DFT results

When CsCl-type cesium hydride (Pm-3m, #221) is calculated with AFQMC, the bulk modulus B is 15 GPa. In experiments on it, the bulk modulus is 14.2 GPa (8-coordinate, high-pressure phase).

When LaHAt2 (P63/mmc) is calculated with PET-MAD-S 1.6+D3(BJ) (machine-learned potential), the bulk modulus B is 26 GPa.

We ran PBEsol on Zn2ScLa (Fm-3m, #225) and found that its bulk modulus B is 64 GPa.

When PtWTa6 (I4/mmm, #139) is calculated with PBEsol, the bulk modulus B is 238 GPa.